According to r²SCAN+rVV10, the band of the W-O stretch of O bonded to Mo and W (mixed with the Mo-O stretch of O bonded to Mo and W; one mode per cell) at the reacting site after the step MoO2Cl2 → MoO2Cl* + Cl* on bare W(110) surface (supercell cross-section 1.1 nm²) (remark: the product may have lower forms) has a ⟨d⟩ of the stretching bonds of 1.935 Å, an axial component of the bond's Cartesian interatomic force constant of 10.9 eV/Å² and a weight of the assigned motion in the band of 56 %.